The (010) face of strontium calcium telluride (SrCa₂Te₃) (Immm) (slab thickness = 6.4 Å) was studied in optB88-vdW, where its theoretical minimum direct energy gap equals 2.072 eV.
A two-dimensional (2D) nanosheet of SbSeCl (P3m1) (3-layer slab) was studied in HSE06+D3(BJ), where its theoretical minimum direct energy gap equals 0.540 eV.